Formula & Case & Theory & Average Bader charge per Y atom [e] & Average Bader charge per Zr atom [e] & Average Bader charge per O atom [e] & Average Bader charge per Cl atom [e] \\
\hline
monoclinic (P21/c) ZrO2 with Y on 3.12% of the cation sites and Cl on 1.56% of the anion sites & stress-free, one quasi-random Zr31YO63Cl cell & r2SCAN+rVV10 & 2.23 & 2.68 & -1.34 & -0.71 \\